MgAu₅Zn [#123]
functional: r2SCAN
Zn NQCC (absolute value): 4.82 MHz
highest nuclear quadrupole resonance frequency of zinc: 1.45 MHz

Rb₃AlO₃ [#12]
functional: r2SCAN
mean atoms-in-molecules (AIM) basin volume for Rb: 24.9 Å^3
mean atoms-in-molecules (AIM) basin volume for Al: 3.8 Å^3
mean atoms-in-molecules (AIM) basin volume for O: 19.2 Å^3

Cs₂FeI₄ [#11]
functional: r2SCAN+U+rVV10
principal EFG component V_zz at the Fe site: 19.0 ×10²¹ V/m²
Fe quadrupolar asymmetry parameter η_Q: 0.03

MgPd₁₅Sb₄ [#123]
functional: r2SCAN
avg. Bader charge (Mg): 1.60 e
avg. Bader charge (Pd): -0.28 e
avg. Bader charge (Sb): 0.65 e

Ta₆V₃Ni₃C₂ [#44]
functional: r2SCAN
avg. Bader charge (Ta): 0.99 e
avg. Bader charge (V): 0.45 e
avg. Bader charge (Ni): -1.03 e
avg. Bader charge (C): -2.10 e

Fe₂CoZnN [#123]
functional: r2SCAN
single-crystal elastic constant C11: 376 GPa
single-crystal elastic constant C12: 110 GPa
single-crystal elastic constant C13: 107 GPa
single-crystal elastic constant C33: 363 GPa
single-crystal elastic constant C44: 76.6 GPa
single-crystal elastic constant C66: 52.4 GPa

BaCuF₄ [#36]
functional: r2SCAN
bulk modulus B: 62 GPa

orthorhombic CsMgH₃
functional: r2SCAN
effective mass of electrons: 0.56 m_e

IrZn₈ [#139]
functional: r2SCAN
per-atom electron population of the occupied Ir(5d) states: 8.7
centre of gravity of the occupied Ir 5d states with respect to the Fermi energy: -2.64 eV
per-atom electron population of the occupied Zn(3d) states: 10
centre of gravity of the occupied Zn 3d states with respect to the Fermi energy: -7.89 eV

Fr₂TlLuF₆ [#225]
functional: HSE06
calculated minimum direct energy gap: 6.32 eV
calculated band-gap energy (incl. SOC): 5.74 eV
calculated lowest direct bandgap including spin-orbit interaction: 5.96 eV

LiTlMgBr₄ [#11]
functional: r2SCAN+rVV10
ΔE_f: -1.43 eV per atom

Fr₂Pa₂S₅ [#64]
functional: r2SCAN+rVV10
absolute local spin moment on Pa including SOC: 0.71 μB
net spin magnetic moment including spin–orbit interaction: 1.84 μB per formula unit

CaCu₂Si [#166]
functional: r2SCAN
d_NN(Cu–Si): 2.39 Å
d_NN(Ca–Cu): 2.87 Å

Y₄MgIr [#216]
functional: r2SCAN
plasma energy: 1.39 eV
v_F,rms: 1.35 ×10⁵ m/s
interconnect figure of merit ρλ: 38.0 ×10⁻¹⁶ Ω m²

CaPtAl₅ [#123]
functional: r2SCAN
width of the energy range where the principal components of Re ε differ in sign: 0.00 eV
mean interband ε″ (800–2500 nm): 24

caesium carbonate [#62]
functional: HSE06
calculated minimum direct energy gap: 4.78 eV
calculated band-gap energy (incl. SOC): 4.78 eV